Calculated properties

With r2SCAN, we obtain for the (100) surface plane of ZrSi (zirconium monosilicide) (Fm-3m) a surface formation energy of 1.07 J/m².
Calculations on the (110) surface plane of In2BiP (I-42d) with r²SCAN+rVV10 yield a surface formation energy of 0.57 J/m².
With r2SCAN, we obtain for the (-111) surface plane of WTe3O12 (P-1) a surface formation energy of 1.17 J/m².
Calculations on the (211) surface plane of Y3As5O12 (I-43m) with r2SCAN yield a surface formation energy of 0.75 J/m².
With r²SCAN+rVV10, we obtain for the (10-10) surface plane of CrSi2N4 (P63/mmc) a surface formation energy of 3.80 J/m².
Calculations on the (110) surface plane of Ta3Al2C (P4132) with r2SCAN yield a surface formation energy of 2.51 J/m².
Calculations on the (071) surface plane of Ti3Mo2Tc2 (Cmcm) with r2SCAN yield a surface formation energy of 2.80 J/m².
Calculations on the (190) surface of Mg4In5 (Cmmm) with r²SCAN+rVV10 yield a surface formation energy of 0.63 J/m².
Calculations on the (10-11) surface plane of VZn3Ga3 (R-3m) with r2SCAN yield a surface formation energy of 1.16 J/m².
With r2SCAN, we obtain for the (105) surface plane of YCo2Si2 (I4/mmm) (NM calculation) a surface formation energy of 2.01 J/m².
With r2SCAN, we obtain for the (0001) surface plane of Co4Ge (R-3m) a surface formation energy of 1.86 J/m².
Calculations on the (010) surface plane of OsSeS (Pca21) with r2SCAN yield a surface formation energy of 1.28 J/m².